{"formula": "F2 adsorbed on bare bixbyite In2O3(111)", "case": "coverage 0.56 per nm², intact", "xc": "r2SCAN+rVV10", "remark": "at best metastable, as a reacted form is lower in r2SCAN+rVV10", "shortest adsorbate-surface F(ads)···O(surf) contact (non-bonded) [Å]": 2.03, "largest Δr(F–F) upon adsorption [Å]": 0.153}